compound	case	method	remark	O K-edge XANES onset shift (same atom, with defect minus without) [eV]	E_centroid(with defect) − E_centroid(without defect) for the same atom's O K-edge absorption [eV]
amorphous form of InGaZnO4	O atom (neighbours Ga at 1.90 Å (which has 4 O), In at 2.12 Å (5 O), In at 2.30 Å (5 O), In at 2.59 Å (6 O); 3.93 Å from the defect) at an O vacancy (charge +2; the missing O was bonded to 1 In, 1 Ga and 1 Zn; nearest metals In at 2.2 Å, Ga at 2.4 Å, Zn at 2.7 Å, Zn at 2.8 Å and In at 3.2 Å)	r2SCAN with half a core hole	such values missed their lab check; a learned potential made the glass	0.24	-0.77